Computed values

At the DFT (PBEsol) level, cubic Ru (elemental ruthenium) in Fm3̄m, No. 225 (pure shear stress on the (001) plane in the [110] direction) shows a true shear stress (at 1.4% shear strain) of 3.69 GPa and a true shear stress (at 3.5% shear strain) of 9.23 GPa. According to r2SCAN meta-GGA, Si in P63/mmc (hexagonal-diamond structure, in shear on (10-10) along [-12-10], other stresses relaxed) has a true shear stress (at 1.4% shear strain) of 1.03 GPa, a true shear stress (at 3.5% shear strain) of 2.56 GPa, a true shear stress (at 7% shear strain) of 4.98 GPa, a true shear stress (at 10.5% shear strain) of 6.96 GPa, a true shear stress (at 14% shear strain) of 8.68 GPa and a true shear stress (at 17.5% shear strain) of 10.0 GPa. At the DFT (PBEsol) level, cubic KTaO₃ (potassium metatantalate) in Pm3̄m, No. 221 (Pm-3m perovskite, shear plane (001), shear direction [110], all other stresses zero) (remark: past the first instability in r2SCAN) shows a true shear stress (at 49% shear strain) of 36.1 GPa. According to r2SCAN meta-GGA, tetragonal ZrAl₃ (zirconium trialuminide) in I4/mmm, No. 139 (D0₂₃, sheared on (010) toward [100] under pure shear stress, all other stresses relaxed) has a true shear stress (at 21% shear strain) of 17.3 GPa, a true shear stress (at 24.5% shear strain) of 18.0 GPa, a true shear stress (at 28% shear strain) of 18.1 GPa, a true shear stress (at 29.8% shear strain) of 17.8 GPa and a true shear stress (at 31.5% shear strain) of 16.8 GPa. According to RPBE, CoSi in P213 (B20 structure, in shear on (001) along [010], other stresses relaxed) has a true shear stress (at 1.4% shear strain) of 1.61 GPa, a true shear stress (at 3.5% shear strain) of 4.02 GPa, a true shear stress (at 7% shear strain) of 7.81 GPa, a true shear stress (at 10.5% shear strain) of 11.1 GPa, a true shear stress (at 14% shear strain) of 13.6 GPa and a true shear stress (at 15.8% shear strain) of 14.2 GPa. At the RPBE level, ZnTe in F-43m (in shear on (111) along [11-2], other stresses relaxed) shows a true shear stress (at 42% shear strain) of 3.30 GPa, a true shear stress (at 45.5% shear strain) of 3.41 GPa, a true shear stress (at 49% shear strain) of 3.49 GPa, a true shear stress (at 50.7% shear strain) of 3.50 GPa and a true shear stress (at 51.6% shear strain) of 3.49 GPa. According to DFT (PBEsol), tetragonal TaAl₃ (tantalum trialuminide) in I4/mmm, No. 139 (D0₂₂ structure, (001)[010] shear at a constant hydrostatic pressure of 4 GPa, other stresses relaxed, stress and strain measured from the pressurized state) (remark: past the first instability in r2SCAN) has a true shear stress (at 24.5% shear strain) of 19.3 GPa, a true shear stress (at 28% shear strain) of 19.8 GPa and a true shear stress (at 31.5% shear strain) of 19.3 GPa. According to DFT (PBEsol), cubic RuSi (ruthenium monosilicide) in Pm3̄m, No. 221 (pure shear stress on the (123) plane in the [1̄1̄1] direction) has a true shear stress (at 1.4% shear strain) of 1.80 GPa, a true shear stress (at 3.5% shear strain) of 4.71 GPa, a true shear stress (at 7% shear strain) of 9.89 GPa, a true shear stress (at 10.5% shear strain) of 14.4 GPa and a true shear stress (at 14% shear strain) of 17.1 GPa. At the RPBE level, ScN in Fm-3m (in shear on (001) along [110], other stresses relaxed) (remark: past the first instability in r2SCAN) shows a true shear stress (at 21% shear strain) of 25.6 GPa, a true shear stress (at 24.5% shear strain) of 26.1 GPa and a true shear stress (at 28% shear strain) of 25.2 GPa. At the r2SCAN meta-GGA level, cubic Ni (nickel) in Fm3̄m, No. 225 (pure shear stress on the (110) plane in the [001] direction) (remark: past the first instability in PBEsol) shows a true shear stress (at 17.5% shear strain) of 22.7 GPa, a true shear stress (at 21% shear strain) of 25.8 GPa, a true shear stress (at 24.5% shear strain) of 28.2 GPa, a true shear stress (at 28% shear strain) of 29.9 GPa, a true shear stress (at 31.5% shear strain) of 30.8 GPa and a true shear stress (at 33.2% shear strain) of 30.5 GPa. At the r2SCAN meta-GGA level, cubic PtAl₂ (platinum dialuminide) in Fm3̄m, No. 225 (fluorite, sheared on the (111) plane in the [112̄] direction, all other stresses relaxed to zero) (remark: past the first instability in r2SCAN) shows a true shear stress (at 17.5% shear strain) of 7.93 GPa, a true shear stress (at 21% shear strain) of 9.03 GPa, a true shear stress (at 24.5% shear strain) of 10.2 GPa, a true shear stress (at 28% shear strain) of 11.3 GPa, a true shear stress (at 31.5% shear strain) of 12.8 GPa and a true shear stress (at 33% shear strain) of 12.9 GPa. At the DFT (PBEsol) level, Y2O3 in Ia-3 (bixbyite-type structure, in shear on (011) along [100], other stresses relaxed) shows a true shear stress (at 21% shear strain) of 13.4 GPa, a true shear stress (at 22.8% shear strain) of 13.8 GPa and a true shear stress (at 24.5% shear strain) of 13.5 GPa. According to r2SCAN meta-GGA, hexagonal InN (indium mononitride) in P6₃mc, No. 186 (wurtzite phase, under pure shear stress on the (0001) plane in the [11̄00] direction) has a true shear stress (at 21% shear strain) of 8.72 GPa, a true shear stress (at 24.5% shear strain) of 9.56 GPa, a true shear stress (at 28% shear strain) of 10.2 GPa, a true shear stress (at 31.5% shear strain) of 10.6 GPa, a true shear stress (at 33.5% shear strain) of 10.6 GPa and a true shear stress (at 35% shear strain) of 10.6 GPa. At the DFT (PBEsol) level, hexagonal AuSn in P6₃/mmc, No. 194 (NiAs-type, (0001)[11̄00] shear, other stress components relaxed) shows a true shear stress (at 1.4% shear strain) of 0.43 GPa, a true shear stress (at 3.5% shear strain) of 1.04 GPa, a true shear stress (at 7% shear strain) of 1.94 GPa, a true shear stress (at 10.5% shear strain) of 2.83 GPa, a true shear stress (at 12.2% shear strain) of 3.18 GPa and a true shear stress (at 14% shear strain) of 3.37 GPa. According to DFT (PBEsol), tetragonal TiO₂ (titanium(IV) oxide) in P4₂/mnm, No. 136 (rutile-type, [010] shear of (001) planes, otherwise stress-free) (remark: past the first instability in r2SCAN) has a true shear stress (at 3.5% shear strain) of 4.19 GPa, a true shear stress (at 7% shear strain) of 8.37 GPa, a true shear stress (at 10.5% shear strain) of 12.5 GPa, a true shear stress (at 14% shear strain) of 16.5 GPa, a true shear stress (at 17.5% shear strain) of 20.3 GPa and a true shear stress (at 21% shear strain) of 24.1 GPa. At the r2SCAN meta-GGA level, IrSi in Pnma (MnP-type structure, axes b < a < c, in shear on (101) along [010], other stresses relaxed) (remark: past the first instability in r2SCAN) shows a true shear stress (at 17.5% shear strain) of 11.3 GPa and a true shear stress (at 21% shear strain) of 11.0 GPa. According to DFT (PBEsol), cubic BAs (boron monoarsenide) in F4̄3m, No. 216 (pure shear stress on the (001) plane in the [110] direction) has a true shear stress (at 21% shear strain) of 26.6 GPa, a true shear stress (at 24.5% shear strain) of 29.1 GPa, a true shear stress (at 28% shear strain) of 30.0 GPa and a true shear stress (at 29.8% shear strain) of 29.8 GPa. According to DFT (PBEsol), CaO in Fm-3m (in shear on (001) along [110], other stresses relaxed) has a true shear stress (at 21% shear strain) of 12.5 GPa, a true shear stress (at 24.5% shear strain) of 13.1 GPa, a true shear stress (at 28% shear strain) of 13.2 GPa and a true shear stress (at 31.5% shear strain) of 12.9 GPa. According to DFT (PBEsol), hexagonal V₂AlC (vanadium aluminium carbide) in P6₃/mmc, No. 194 (MAX phase, relaxed shear along [11̄00] on (0001)) has a true shear stress (at 1.4% shear strain) of 2.23 GPa, a true shear stress (at 3.5% shear strain) of 5.49 GPa, a true shear stress (at 7% shear strain) of 10.3 GPa, a true shear stress (at 8.8% shear strain) of 12.1 GPa, a true shear stress (at 10.5% shear strain) of 13.5 GPa and a true shear stress (at 11.8% shear strain) of 13.9 GPa. According to RPBE, orthorhombic ZrO₂ (zirconium(IV) oxide) in Pca2₁, No. 29 (polar orthorhombic phase (b < c < a), resolved shear on (110) in [001], other stresses zero) has a true shear stress (at 1.4% shear strain) of 0.83 GPa, a true shear stress (at 2.4% shear strain) of 1.38 GPa, a true shear stress (at 3% shear strain) of 1.60 GPa and a true shear stress (at 3.5% shear strain) of 1.69 GPa.